{"formula": "Nb3Ge", "sg": "Pm-3n, cubic", "case": "in the V3Ge lattice", "xc": "PBEsol", "electronic DOS in a window of about ±0.2 eV centered on the Fermi energy [states/eV per atom]": 0.993}
{"formula": "NbNiSi4", "sg": "F222, orthorhombic", "case": "under an applied pressure of 4 GPa", "xc": "PBE", "electronic DOS in a window of about ±0.2 eV centered on the Fermi energy [states/eV per atom]": 0.689}
{"formula": "MnFeAl2", "sg": "P4/mmm", "xc": "SCAN", "electronic DOS in a window of about ±0.2 eV centered on the Fermi energy [states/eV per atom]": 0.728, "avg. Fermi velocity v_F [10⁵ m/s]": 3.452, "spin polarization around the Fermi energy [%]": -30.97, "max. atomic spin moment m_s [μ_B]": 2.983}
{"formula": "VHfCN", "sg": "R3m, rhombohedral", "xc": "PBE", "electronic DOS in a window of about ±0.2 eV centered on the Fermi energy [states/eV per atom]": 0.467, "avg. Fermi velocity v_F [10⁵ m/s]": 3.875}
{"formula": "Sc6MgCdC2", "sg": "Fm-3m, cubic", "case": "ε_biax = +1.5% in the (001) plane", "xc": "optB88-vdW", "electronic DOS in a window of about ±0.2 eV centered on the Fermi energy [states/eV per atom]": 1.282}
{"formula": "AuInSe2", "sg": "I4/mcm, tetragonal", "case": "in the TlInSe2 lattice", "xc": "PBE", "remark": "doubtful", "electronic DOS in a window of about ±0.2 eV centered on the Fermi energy [states/eV per atom]": 0.237}
{"formula": "V3InN4", "sg": "Pm-3m, cubic", "xc": "WC", "remark": "not the ground state", "electronic DOS in a window of about ±0.2 eV centered on the Fermi energy [states/eV per atom]": 0.756, "spin polarization around the Fermi energy [%]": 60.11, "max. atomic spin moment m_s [μ_B]": 1.040}
{"formula": "C15 HfV2", "xc": "PBE", "electronic DOS in a window of about ±0.2 eV centered on the Fermi energy [states/eV per atom]": 2.381}
{"formula": "Pt4GeSi", "sg": "P-6m2", "xc": "LDA", "electronic DOS in a window of about ±0.2 eV centered on the Fermi energy [states/eV per atom]": 0.446}
{"formula": "PbPd3S4", "sg": "Pmmm", "xc": "PBEsol", "electronic DOS in a window of about ±0.2 eV centered on the Fermi energy [states/eV per atom]": 0.359}
{"formula": "MoWO5", "sg": "I4mm, tetragonal", "case": "in the HfWO5 lattice", "xc": "PBE", "electronic DOS in a window of about ±0.2 eV centered on the Fermi energy [states/eV per atom]": 0.463}
{"formula": "Pt2Cu", "sg": "I4/mmm, tetragonal", "xc": "PBEsol", "electronic DOS in a window of about ±0.2 eV centered on the Fermi energy [states/eV per atom]": 1.216, "avg. Fermi velocity v_F [10⁵ m/s]": 3.490}
{"formula": "RhCuAl4", "sg": "P4/mmm, tetragonal", "xc": "TPSS", "electronic DOS in a window of about ±0.2 eV centered on the Fermi energy [states/eV per atom]": 0.470}
{"formula": "PtAuSn8", "sg": "C222, orthorhombic", "case": "ε_biax = -1.2% in the (010) plane", "xc": "PBE", "remark": "doubtful", "electronic DOS in a window of about ±0.2 eV centered on the Fermi energy [states/eV per atom]": 0.457}
{"formula": "TiWTaC3", "sg": "P3m1, trigonal", "xc": "r2SCAN", "electronic DOS in a window of about ±0.2 eV centered on the Fermi energy [states/eV per atom]": 0.327}
{"formula": "W2MoCrN4", "sg": "P-3m1", "xc": "r2SCAN", "remark": "doubtful", "electronic DOS in a window of about ±0.2 eV centered on the Fermi energy [states/eV per atom]": 0.421}
{"formula": "Ru3Si", "sg": "Fm-3m, cubic", "xc": "vdW-DF2", "electronic DOS in a window of about ±0.2 eV centered on the Fermi energy [states/eV per atom]": 1.311, "avg. Fermi velocity v_F [10⁵ m/s]": 2.355, "spin polarization around the Fermi energy [%]": 7.31, "max. atomic spin moment m_s [μ_B]": 0.956}
{"formula": "PbSnTe2", "sg": "Pmma, orthorhombic", "case": "+1% equibiaxial strain in (001), other strain components zero", "xc": "PBEsol", "remark": "doubtful", "electronic DOS in a window of about ±0.2 eV centered on the Fermi energy [states/eV per atom]": 0.111}
{"formula": "VNb2CN2", "sg": "P-6m2, hexagonal", "xc": "PBEsol", "electronic DOS in a window of about ±0.2 eV centered on the Fermi energy [states/eV per atom]": 0.420, "direction-averaged Drude plasma frequency [eV]": 3.734, "intraband plasma frequency ω_p (E ∥ ab) [eV]": 4.410, "directionally averaged resistivity–mean free path product [10⁻¹⁶ Ω m²]": 14.52, "in-plane ρ_0 × λ (⊥ c) [10⁻¹⁶ Ω m²]": 10.59, "ρ_0λ along c [10⁻¹⁶ Ω m²]": 56.28}
{"formula": "WCrB8", "sg": "C2/m, monoclinic", "case": "ε_biax = -3% in the (100) plane", "xc": "LDA", "electronic DOS in a window of about ±0.2 eV centered on the Fermi energy [states/eV per atom]": 0.100}
{"formula": "BaAl2NbO6", "sg": "R32", "xc": "PBEsol", "electronic DOS in a window of about ±0.2 eV centered on the Fermi energy [states/eV per atom]": 0.520}
{"formula": "ReSSe", "sg": "P-6m2, hexagonal", "xc": "LDA", "electronic DOS in a window of about ±0.2 eV centered on the Fermi energy [states/eV per atom]": 0.838}
{"formula": "Ni3Cu2Al5", "sg": "P4/mmm, tetragonal", "xc": "SCAN", "remark": "doubtful: the k-mesh, or the interpolation on it, may be too coarse", "electronic DOS in a window of about ±0.2 eV centered on the Fermi energy [states/eV per atom]": 0.261}
{"formula": "CoRuAl2", "sg": "P4/mmm", "case": "+3% uniaxial strain along [001], other dimensions held", "xc": "PBE", "electronic DOS in a window of about ±0.2 eV centered on the Fermi energy [states/eV per atom]": 0.565, "avg. Fermi velocity v_F [10⁵ m/s]": 3.902, "E_strain [meV/atom]": 10.45, "uniaxial normal stress (compression negative) [GPa]": 8.583}
{"formula": "Ag3CuNi2Sn2", "sg": "P-4m2, tetragonal", "case": "ε_biax = -1.6% in the (001) plane", "xc": "PBEsol", "electronic DOS in a window of about ±0.2 eV centered on the Fermi energy [states/eV per atom]": 0.451, "E_strain [meV/atom]": 2.204, "average in-plane stress (tensile positive) [GPa]": -1.277}
{"formula": "ordered Hf0.25Ti0.75N", "sg": "Cmmm, orthorhombic", "case": "[100], [010] shear strain component = +2.25%", "xc": "SCAN", "electronic DOS in a window of about ±0.2 eV centered on the Fermi energy [states/eV per atom]": 0.403}
{"formula": "B2 NiAl", "sg": "Pm-3m, cubic", "case": "ε_biax = +0.8% in the (111) plane", "xc": "PBE", "electronic DOS in a window of about ±0.2 eV centered on the Fermi energy [states/eV per atom]": 0.421, "avg. Fermi velocity v_F [10⁵ m/s]": 7.240, "E_strain [meV/atom]": 1.715, "average in-plane stress (tensile positive) [GPa]": 2.757}
{"formula": "ZrTaC2", "sg": "Pmm2, orthorhombic", "case": "+1% equibiaxial strain in (010), other strain components zero", "xc": "PBE", "electronic DOS in a window of about ±0.2 eV centered on the Fermi energy [states/eV per atom]": 0.686, "avg. Fermi velocity v_F [10⁵ m/s]": 3.095, "E_strain [meV/atom]": 4.576, "average in-plane stress (tensile positive) [GPa]": 5.800}
{"formula": "Zr2Ta3C2N3", "sg": "I4mm, tetragonal", "xc": "LDA", "electronic DOS in a window of about ±0.2 eV centered on the Fermi energy [states/eV per atom]": 0.337}
{"formula": "Cu3In4Sn", "sg": "P4mm, tetragonal", "xc": "rev-vdW-DF2", "remark": "doubtful", "electronic DOS in a window of about ±0.2 eV centered on the Fermi energy [states/eV per atom]": 0.427}
{"formula": "tulameenite (FePt2Cu)", "xc": "WC", "remark": "not the ground state", "electronic DOS in a window of about ±0.2 eV centered on the Fermi energy [states/eV per atom]": 0.751, "avg. Fermi velocity v_F [10⁵ m/s]": 3.671, "spin polarization around the Fermi energy [%]": -58.33, "max. atomic spin moment m_s [μ_B]": 3.156}
{"formula": "Sc4Fe2InAl", "sg": "Pmmm, orthorhombic", "xc": "revPBE", "electronic DOS in a window of about ±0.2 eV centered on the Fermi energy [states/eV per atom]": 0.367}